First-principles data

formula & symmetry & system & method & result \\
\hline
ScZr4N5 & I4/m & (110) surface, 10.1 Å film & PBEsol & density of electronic states g(E) within roughly 0.2 eV on either side of the Fermi level 0.347 states/eV per atom \\
Ti$_3$CN$_2$ & No. 129 & - & PBEsol & density of electronic states g(E) within roughly 0.4 eV on either side of the Fermi level 0.339 states/eV per atom \\
Co$_2$Pt$_6$Ni intermetallic & No. 69 & - & PBEsol & formation energy -0.1 eV atom⁻¹ \\
AsSeCl & No. 12 & atomically thin sheet, layer count 2 & HSE06+D3 & electron band mass 0.46 m₀ \\